DFT results

Formula  Theory  Result
Os on GaAs(110)  DFT-r2SCAN  interface energy per unit area 1.99 J/m^2
R-3m Bi(0001) on Fm-3m HfC(100)  r2SCAN+rVV10  work of separation 0.63 J/m^2; minimum interfacial distance 2.54 angstrom; work function difference (Bi minus HfC) -0.07 eV